NaLiTe in P4/nmm was studied in DFT-PBEsol, where its bulk modulus equals 25 GPa.
ZrTaAlC in P-6m2 was studied in DFT-PBEsol, where its bulk modulus equals 168 GPa.
Al4NP2Bi in Pmm2 was studied in PET-OMAD-S (machine-learned potential), where its bulk modulus equals 82 GPa.
Within SevenNet-l3i5 (machine-learned potential), Nb5Ir in Cmmm is found to have a bulk modulus of 203 GPa.
WP in P-6m2 was studied in DFT-r2SCAN, where its bulk modulus equals 255 GPa.
Within rVV10, AgN2Te in P-1 is found to have a bulk modulus of 8 GPa.
Within PET-OMat-S (machine-learned potential), Mg2Sc6Fe3Co in I4mm is found to have a bulk modulus of 68 GPa.
Pd2Cl5F3 in Cm was studied in PET-MAD-S 1.6 (machine-learned potential), where its bulk modulus equals 33 GPa.
Li2SnGeBr6 in R3 was studied in DFT-PBEsol, where its bulk modulus equals 17 GPa.
SnGeS4 in Pc was studied in PET-MAD-S 1.6 (machine-learned potential), where its bulk modulus equals 21 GPa.
BaZn2Al3 in P6/mmm was studied in PET-OMAD-S (machine-learned potential), where its bulk modulus equals 60 GPa.
Within DFT-PBEsol, KSbTe2 in R-3m is found to have a bulk modulus of 29 GPa.